Calculated properties

| compound | symmetry | theory | formation energy relative to the convex hull [meV per atom] | crystal binding energy relative to isolated atoms [eV atom⁻¹] | theoretical density [g/cm³] | heat of formation with spin-orbit effects included [eV atom⁻¹] | expt. |
|---|---|---|---|---|---|---|---|
| CsSnS3 | No. 2 | r2SCAN+rVV10 | 0.0 | 3.57 | 3.83 | -0.873 | density 3.78 g/cm³ (triclinic, single crystal, X-ray density) |